First-principles data

β-ZrSi [Cmcm] was studied in PBEsol, where its density of states within about 0.4 eV of the Fermi energy equals 0.325 states/eV per atom.
The V(Nb)⁰ defect in NbScSi4 [I4/mmm, No. 139] (supercell size: 24 atoms) was studied in PBEsol, where its average outward breathing displacement of the defect's nearest neighbours equals -0.031 Å and its max. displacement of host atoms equals 0.034 Å.
B8AsP3Sb4 [I-4m2, No. 119] was studied in PBEsol, where its cell volume per atom equals 14.8 A^3/atom.
The (111) surface of Co [Fm-3m] (8.1 Å film) was studied in optB88-vdW, where its net magnetization equals 1.66 μB per atom.